Computed values

Calculations on Ta2Nb2WSi5 in R-3m with PET-OMat-S (machine-learned potential) yield a bulk modulus of 152 GPa. With GGA-PBE, we obtain for AlCoPtNi in Pmmm (+2% uniaxial strain along [001], other dimensions held) a near-Fermi-level density of states (DOS, window half-width ≈ 0.2 eV) of 1.011 states/eV per atom, a Fermi velocity averaged over the Fermi surface of 2.231 10⁵ m/s, a spin polarization P close to the Fermi level of -73.22 % and a largest local spin magnetic moment μ_spin of 1.403 Bohr magnetons.